Computed values

purple plague (AuAl2) [Fm-3m], copper diffusion via vacancies, on Al's site, paired with a vacancy of Al by r²SCAN (remark: not checked against measurements; an upper bound; activation energies built on it missed their lab check) -> migration barrier (in all three dimensions) 1.06 eV, top of the highest hop in which the guest moves (above the lowest guest-vacancy pair) 0.59 eV
second transition state in the aqueous cleavage of the Sn-N bond of Sn(OH)3-NHSn(OH)3 (a cluster model of the oxidised surface of a nitride of Sn) by HF2⁻, 3 further explicit waters, etchant at 1 mol/L, a path on which the metal first binds the new group; at this point: Sn-F forms and H transfer by B3LYP-D4/C-PCM -> magnitude of the imaginary frequency 47 cm-1, Sn-F distance (forming bond) 3.465 Å
non-crystalline Ga2O3, O atom (bonded to 3 Ga; 3.29 Å from the defect) at interstitial H (charge -1; as H on metal; nearest metals Ga at 1.6 Å, Ga at 1.9 Å, Ga at 2.9 Å, Ga at 3.0 Å and Ga at 3.4 Å) by LAK on r2SCAN geometries (remark: such values missed their lab check; a learned potential made the glass; usually not the lowest form at this charge; includes a lasting rearrangement of the glass) -> quadrupole coupling C_Q of ¹⁷O 5.22 MHz
Ru(0001) slab with an ordered (2×2) overlayer of O adatoms in threefold hcp positions (¼ monolayer), Ni atom (bonded to 4 C, and to 3 Ru of the surface) of intact adsorbed NiCp2, coverage 0.99 per nm² by r2SCAN on r2SCAN+rVV10 geometries (remark: partly dissociated, with a bond stretched by over 18%) -> Bader charge of Ni (ground state) 0.36 e, Bader charge of Ni (with the core hole, counting its charge) 0.44 e, adsorbate's gain of Bader electrons with the core hole (which overstates the charge transfer) 0.94
HfF4 in the amorphous phase, reaction Hf(OCH3)2* + F* + Si(CH3)3(OCH3)(g) → Hf(OCH3)3* + SiF(CH3)3(g) at a top Hf atom (originally bonded to 6 F), 1.39 nm² cell by ωB97M-V//r2SCAN+rVV10 (remark: not checked against measurements; one site of one small amorphous model) -> reaction energy of the ligand's uptake -0.23 eV
Si substituting for Ru at the coincidence interface of RuAl(110) with Si-terminated 3C-SiC(111), one solute atom per 1.64 nm², matched at 13:20 surface cells, rotated by 16.1°, SiC strained by 0.8% and -1.3% by r²SCAN (remark: not checked against measurements; an idealized interface, with no sites tried inside the SiC; the host has moments that may be an artifact) -> segregation energy from a substitutional site in bulk RuAl (negative if bound) (most stable site) -0.65 eV
amorphous In-Ga-Zn oxide (In:Ga:Zn = 3:1:1), O atom (bonded to 2 In and 2 Zn at 1.93 to 2.16 Å), defect-free, quenched sample 8 by r²SCAN (remark: such values missed their lab check; a learned potential made the glass) -> quadrupole coupling C_Q of ¹⁷O 2.26 MHz, field-gradient asymmetry η 0.82
amorphous In-Ga-Zn oxide (In:Ga:Zn = 2:1:2), O atom (neighbours Ga at 1.86 Å (which has 5 O), Zn at 2.01 Å (4 O), In at 2.08 Å (5 O)), defect-free, quenched sample 5 by LAK ΔSCF on r2SCAN geometries (remark: not checked against measurements; a learned potential made the glass) -> core-level O 1s binding-energy shift (relative to its element's mean in the defect-free film) -0.15 eV
reaction Ir(MeCp)(cod)* → Ir(MeCp)* + cod* on Ir(211), cod: 1,5-cyclooctadiene by harmonic transition-state theory on r2SCAN+rVV10//rev-vdW-DF2 (remark: the same calculation in rev-vdW-DF2 missed its lab check on barriers; an adsorbate's ring lies on the surface, and has nearly left its metal; DFT didn't follow the whole path; an earlier saddle may be higher) -> log10 of the forward rate constant in s⁻¹ (200 °C) 6.3, log10 of the forward rate constant in s⁻¹ (300 °C) 7.6, log10 of the forward rate constant in s⁻¹ (400 °C) 8.5
gaseous Mg(OH)(Me-amd), name: (N,N'-dimethylacetamidinato)(hydroxo)magnesium by ωB97X-D3(BJ) -> Hirshfeld charge on the Mg atom 0.64 e, Hirshfeld charge on the hydroxo ligand -0.41 e, Hirshfeld charge on the N,N'-dimethylacetamidinato ligand -0.23 e
zircon-type hafnium silicate, silicon–hydrogen complex (Si(Hf)–H(i)), charge +2, spin 1/2, about C1 symmetry, nucleus: Hf with 8 O at 2.05 to 2.56 Å, 2.15 Å from the atom with the most spin by PBEsol on HSE06 geometries (remark: the isotropic part lacks core polarization) -> isotropic ¹⁷⁷Hf hyperfine coupling a -11.1 MHz, axial ¹⁷⁷Hf hyperfine coupling b (A∥ = a + 2b) 0.32 MHz
α-Al2O3 [R-3c], Ca on Al's site next to interstitial Cu, charge -1, spin 1/2, about C3 symmetry, nucleus: Ca with 9 O at 2.04 to 2.80 Å, part of the defect, 2.7 Å from the atom with the most spin by HSE (remark: this charge is never the stable one; the isotropic part lacks core polarization) -> principal ⁴³Ca hyperfine value (smallest in size) -0.93 MHz, principal ⁴³Ca hyperfine value (middle in size) -0.93 MHz, principal ⁴³Ca hyperfine value (largest in size) -1.18 MHz